First-principles data

formula  space group  case  method  result  measured
YSF (yttrium fluorosulfide)  P213, No. 198  -  r2SCAN+rVV10  total magnetic moment per atom 0.0 Bohr magnetons per atom  -
TiO2  Cm  (010) surface  r2SCAN  surface formation energy 1.5 J/m²  TiO2 (rutile, P42/mnm): mean surface energy 2.2 J/m² (surface enthalpy)
Ni2In2Ga (0001)  P-3m1, No. 164  no spin  r2SCAN  surface formation energy 1.1 J/m²  -
Sr2RuMoO8  I-4, No. 82  -  r2SCAN  crystal density 4.74 g/cm^3; energy relative to the most stable decomposition products 0 meV atom⁻¹; atomisation energy per atom 5.48 eV atom⁻¹  -